Formula, Space group, System, Method, Remark, Result
near-interface N-Si2 dangling bond in the Si3N4/Si(001) system, -, "4.1 Å into the amorphous Si3N4 from interface 2, total charge 0, reaction: N• + H2 → N-H + H", HISS, "one path at one site in one model; the start was held apart, and is no minimum; the H2 is bound to the site; the released atom ends up bonded, not free; a doubtful saddle; no saddle lies above both ends; a carrier stays in the bands, so the reacting atoms have another charge; not checked against measurements", forward reaction barrier 0.00 eV
"SiH2Cl2/HfSi(210) (Si termination, lattice parameters b < c < a)", -, -, RPBE//rev-vdW-DF2, the same calculation in rev-vdW-DF2 missed its lab check, "binding energy to the surface (negative if bound) -0.65 eV; ΔE_f (vs. HCl(g), SiH4(g), H2(g)) -2.07 eV"
H_i near the a-HfO2/a-InGaZn4O7 interface, -, "6.4 Å into the amorphous InGaZn4O7 from interface 2, bonded to 1 O at charge +1, bonded to 1 Ga at charge -1", HISS, one site in one model; the same calculation in HSE06 missed its lab check, "spacing of the (q/q−1) and (q+1/q) charge transition levels, U_eff = ε(q/q−1) − ε(q+1/q), at q = 0 -4.02 eV"
cubic diamond (C), -, "substitutional O atom (OC), charge -2, no free-carrier scattering, 1e20 defects/cm³", HSE06 (partly with r²SCAN force constants) + T-matrix and Boltzmann transport, "the same calculation in r2SCAN missed its lab check on dopants that give free carriers; from a small supercell, whose images affect the defect strongly", average defect scattering rate of 4 THz phonons from mass contrast alone 0.0045 ns⁻¹; average defect scattering rate of 6 THz phonons from mass contrast alone 0.025 ns⁻¹; average defect scattering rate of 8 THz phonons from mass contrast alone 0.085 ns⁻¹; average defect scattering rate of 12 THz phonons from mass contrast alone 0.60 ns⁻¹; average defect scattering rate of 16 THz phonons from mass contrast alone 3.7 ns⁻¹; average defect scattering rate of 24 THz phonons from mass contrast alone 10 ns⁻¹
PCl3 on an otherwise clean Cu(111) surface, -, "coverage 1.14 per nm², intact", vdW-DF2, "at best metastable, as a reacted form is lower in r2SCAN+rVV10", shortest bond from adsorbate P to surface Cu 2.44 Å
beta-Si3N4, P63/m, "Re on Si's site, charge -1, atom: N with 2 Si at 1.66 to 1.67 Å and 1 Re at 1.99 Å, 2.0 Å from the defect", r²SCAN, -, ground-state Bader charge of N -2.08 e; change in N Bader charge relative to the perfect crystal 0.23 e
bare amorphous InGaZnO4, -, "surface Ga atom (bonded to 3 O, and to Cl of the adsorbate; 1.1 Å below the adsorbate-free surface's top heavy atom) beside reacted SiCl4 (split into Cl3Si (on O and Zn) and Cl (on Ga)), coverage 0.86 per nm²", r²SCAN+rVV10, "one small patch, and a learned potential made the glass; other products may be lower", smallest bond length d(Ga–O) 1.81 Å; maximum Ga–O bond length 1.89 Å; Ga–Cl(ads) bond length 2.13 Å
α-GaN, -, "S atom occupying a N lattice site (SN), charge +1, no free-carrier scattering, 1e20 defects/cm³, averaged over directions", r²SCAN + T-matrix and Boltzmann transport, this method missed its lab check on dopants that give free carriers; the defect's scattering is probably a little low, κ_lat(200 K) 252 W/mK; κ_lat(400 K) 121 W/mK; κ_lat(600 K) 82.3 W/mK
N2 adsorbed on Si-terminated CoSi2(111), -, -, r²SCAN+rVV10//rev-vdW-DF2, the same calculation in rev-vdW-DF2 missed its lab check on binding energies, "G_ads (harmonic), 10 Pa, 200 °C 0.76 eV; G_ads (harmonic), 10 Pa, 300 °C 0.93 eV; G_ads (harmonic), 10 Pa, 400 °C 1.10 eV"
clean TiN(100), -, "reaction Hf(OiPr)4 → Hf(OiPr)3* + OiPr* (Hf(OiPr)4 = tetraisopropoxohafnium), 1.78 nm² cell, gas at 10 Pa", transition-state theory on rev-vdW-DF2//r²SCAN+rVV10, this method missed its lab check on sticking probabilities; with estimated vibrations, "log10 of the surface reaction rate constant relative to the adsorbed state, k in s⁻¹, T = 250 °C -5.0"
"Al2O3-covered, gallium-terminated GaAs(001)", -, O atom (bonded to 3 Al at 1.81 to 1.90 Å; 5.2 Å into the amorphous Al2O3 from the interface) in a stack, PBEsol ΔSCF on HSE06 geometries, atoms' shifts narrowly missed their lab check; one small model of the interface, "O 1s core-level shift with respect to the mean binding energy in the a-Al2O3 interior -0.50 eV; O 1s binding energy shift without final-state screening, measured from the average line inside the amorphous Al2O3 -0.38 eV; electronic relaxation contribution to the O 1s BE shift from the average over interior oxygen atoms of the amorphous Al2O3 -0.12 eV"
gaseous IrCp(py), -, name: (cyclopentadienyl)(pyridine)iridium, B2GP-PLYP-D3(BJ)//ωB97X-D3(BJ), not checked against measurements; the ion is at best metastable, vertical detachment energy of the rearranged anion 1.32 eV
bare W(100) surface, -, "one impact of a neutral 8 eV He atom, incident along the normal, on a line that passes 0.19 Å from W 1.5 Å below the top and 0.21 Å from W 4.7 Å below the top, slab at 0 K", r²SCAN molecular dynamics, "one trajectory, not a mean", kinetic energy of the atoms remaining in or on the target in the last MD frame (111 fs) 0.29 eV; final potential energy gain after 111 fs 0.28 eV; energy dissipated by the damping representing the surrounding solid by the end of the 111 fs run 0.02 eV
AlH2(iPr-amd) adsorbed on Al/Ni-terminated NiAl(110), -, "iPr-amd: N,N'-diisopropylacetamidinate", rev-vdW-DF2, -, "r_max(C–N), adsorbate-internal bonds 1.46 Å; intra-adsorbate Al–H bond length 1.89 Å"
LiNi2Si, Fm-3m, -, PBEsol, not checked against measurements, "S_F, summed over both spins 48.9 Å⁻²; mean Fermi velocity v_F 6.19 ×10⁵ m/s; g(E_F), electronic density of states per atom at the Fermi level 0.546 states/(eV atom)"
"monoclinic ZrO2, space group P21/c, doped with dysprosium (6.25% of cation sites) and containing 1.56% compensating oxygen vacancies", -, "stress-free, one quasi-random Zr30Dy2O63 cell", LDA, -, "mean static dielectric constant at fixed strain 19.0; minimum principal value of the static relative permittivity tensor at fixed strain 16.0; intermediate principal low-frequency dielectric constant at constant strain, ionic plus electronic 19.6; highest principal static k value at fixed strain 21.4"
"hydrolytic scission of the Si–N linkage of Si(OSiH3)(NH2)2-NHSiH3, a molecular model of silicon oxynitride, facilitated by H3PO4 in aqueous medium", -, "3 further explicit waters, etchant at 1 mol/L, an alternative to the lowest path found, associative path", r²SCAN-D4/SMD//B3LYP-D4, this method missed its lab check; ωB97M-V's Si-N barriers are far below those from measured etch rates, Gibbs free energy of activation ΔG‡ at 25 °C for the greatest climb from the reactants or any previously reached minimum 85.8 kJ/mol
B_Mo in Mo(111) (site depth 0.7 Å), -, -, BEEF-vdW on rescaled rev-vdW-DF2 geometries, the same calculation in rev-vdW-DF2 missed its lab check on pure metals, "substitutional impurity formation energy (μ_B set by gaseous BH3 minus 3/2 H2, μ_Mo by bulk solid Mo) -0.40 eV; impurity segregation energy, E(this site) − E(same site type 5.2 Å deep) -1.76 eV"
amorphous indium-zinc oxide (1:3 In:Zn), -, "Zn atom (bonded to 4 O; 3.57 Å from the defect) at interstitial H (charge -1; as H on metal; nearest metals Zn at 1.7 Å, Zn at 1.7 Å, Zn at 2.6 Å, In at 3.0 Å and Zn at 3.1 Å)", r²SCAN, "not checked against measurements; a learned potential made the glass; usually not the lowest form at this charge; includes a lasting rearrangement of the glass; without the cell's charged background, about 0.2 eV higher per unit of positive charge; with the core hole its sign may differ", initial-state Zn 1s core-level binding energy shift relative to the Zn average in the defect-free film -0.44 eV; initial-state Zn 1s core-level shift (CLS) from the same atom's binding energy in the pristine structure -0.01 eV
H-terminated Si(110) (one H per surface Si atom), -, "etch step (*Si)SiF3 + H2O(g) → *SiH + SiF3(OH)(g) (H2O breaking the last Si-Si back bond; once the site has reacted with 2 HF), 1.25 nm² cell", RPBE//r²SCAN+rVV10, not checked against measurements; may include the relief of strain in an etched pit, reaction energy from separated reactants to separated products -2.93 eV; final-state energy relative to the separated reactants (products still adsorbed) -2.77 eV; energy required to desorb the volatile reaction product -0.16 eV
Sc-substituted wurtzite GaN (37.5% cation-site substitution), -, "stress-free, one quasi-random Ga30Sc18N48 cell", LDA, not checked against measurements, "ε_11^S (static, ⊥ c) 11.07; static dielectric constant along c at fixed strain 13.90"
monoclinic HfO2, -, "Fe atom occupying a Hf lattice site (FeHf), net spin 4 μB at charge 0 and 5 μB at charge -1", HISS, the spin is unsure; such values missed their lab check, "Franck–Condon relaxation energy in charge state 0 after a vertical transition from charge state -1 0.91 eV; Huang–Rhys factor in charge state 0, starting from the geometry of charge state -1 23; effective harmonic phonon energy of the q = 0 potential energy curve in the 0/-1 configuration coordinate diagram 32 meV; Franck–Condon relaxation energy in charge state -1 after a vertical transition from charge state 0 1.28 eV; Huang–Rhys factor in charge state -1, starting from the geometry of charge state 0 32; effective harmonic phonon energy of the q = -1 potential energy curve in the 0/-1 configuration coordinate diagram 34 meV"
non-crystalline In–Ga–Zn oxide with [In]:[Ga]:[Zn] = 10:1:1, -, "O atom (bonded to 2 In and 1 Ga at 1.87 to 2.21 Å), defect-free, quenched sample 4", HSE06 on r²SCAN geometries, such values missed their lab check; a learned potential made the glass, ¹⁷O QCC (C_Q) 6.22 MHz
SiO2 on Si0.75Ge0.25(110) strained to Si, -, Si atom (bonded to 3 O at 1.62 to 1.64 Å and 1 Si at 2.54 Å; 1.4 Å from the defect's centre; 2.2 Å into the amorphous SiO2 from the interface) at an O vacancy (charge 0; 0.9 Å into the amorphous SiO2 from the interface) in a stack, HSE06, one small model of the interface, ground-state IAO charge of Si 1.48 e